DFT results

Compound & Symmetry & Case & Functional & Remark & Result \\
\hline
SiCl2I2 adsorbed on Si-terminated C54-TiSi2(111) & - & - & rev-vdW-DF2 & this method missed its lab check & E_ads (negative if bound) -0.61 eV; formation energy w.r.t. HCl(g) + SiH₄(g) + HI(g) + H₂(g) -3.47 eV \\
amorphous mixed oxide of indium, gallium and zinc in the atomic proportions 1:1:4 & - & O atom (bonded to 1 Ga and 3 Zn at 1.91 to 2.07 Å), defect-free, melt-quenched sample 1 & LAK on r2SCAN geometries & such values missed their lab check; a learned potential made the glass & C_Q(¹⁷O) -1.29 MHz \\
(101) surface of α-cristobalite SiO₂ with a single-silanol density of 4.9 nm⁻² & - & N atom (in C10H24MoN3; bonded to C and Mo; accepting an H bond from O; one of 2 alike) of the adsorbed product of the step O-H* + Mo(NtBu)2(NMe2)2 → O-Mo(NtBu)2(NMe2)* + HNMe2, 0.61 nm⁻² coverage & r2SCAN+rVV10 & the product may have lower forms & N–C bond length 1.45 Å; N–Mo bond length 1.78 Å; length of the hydrogen bond accepted from oxygen, measured between H and the acceptor 1.78 Å; z − z(top heavy atom of the adsorbate-free surface) 1.9 Å \\
W₂N (ditungsten nitride) & I4₁/amd & random substitution of nitrogen by chlorine, 3.1 defects per 100 lattice sites, i.e. 9% of the N sublattice & DFT-PBEsol & a cell changed shape, which a film might not allow & root-mean-square displacement of atoms from their ideal lattice positions 0.19 Å; largest principal strain against the perfect crystal at equal volume (in any cell, uncertain by up to 2 points) 3.5 % \\
solid Zr(C5H4Me)2Cl2 & - & molecular crystal, space group Pnma, 4 formula units per primitive cell, hypothetical packing copied from the Hf analogue & r2SCAN+rVV10//rev-vdW-DF2 & the same calculation in rev-vdW-DF2 missed its lab check on differences between like compounds; melting and decomposition are ignored & log10 of the 25 °C saturation vapor pressure in Pa -5.0; log10 of the 100 °C saturation vapor pressure in Pa -0.7; log10 of the 150 °C saturation vapor pressure in Pa 1.3; log10 of the 200 °C saturation vapor pressure in Pa 2.9; T_subl at p_sat = 1 Torr 448 K \\
N on O's site in amorphous Ga2O3 & - & at an O site originally bonded to Ga at 1.86 Å, Ga at 1.86 Å, Ga at 1.91 Å & DFT-r2SCAN & a learned potential made the glass; not checked against measurements, and a related check on crystals missed; a single hole may be bound too weakly; one site in one model; includes a lasting rearrangement of the glass & correlation energy U including structural relaxation -1.02 eV \\
the reaction cyclo[C(CHCH3)CHCHCHCHCH]* → cyclo[C(CHCH2)CHCHCHCHCH]* + H* on Mo(111) & - & - & RPBE//rev-vdW-DF2 & - & forward activation barrier from the adsorbed reactant 0.44 eV \\
beta-silicon carbide & - & Si vacancy, [defect] = 1×10²⁰ cm⁻³, q = +2, ignoring scattering from mobile carriers & HSE06 (partly with r2SCAN force constants) + T-matrix and Boltzmann transport & the same calculation in r2SCAN missed its lab check on dopants that give free carriers; the defect's scattering is probably a little low; may not be converged in the phonon mesh; the change in the bonds probably reaches beyond the atoms calculated; rough, as its electronic state depends on the k-points; a lower structure may have been missed; this charge state may not be the stable one & reduction in lattice thermal conductivity at 300 K 67 %; thermal resistivity increment ΔW (300 K) 3.7 m K/kW \\